## parallel bilayer of H-WTe2 on ZrS2 in AbC BcB stacking, registry given bottom first, anions in caps, strained to a shared lattice constant a
HSE06 on r2SCAN+rVV10 geometries results
remark: not checked against measurements; rough, as the gap is nearly or fully closed
calculated band gap: 0.01 eV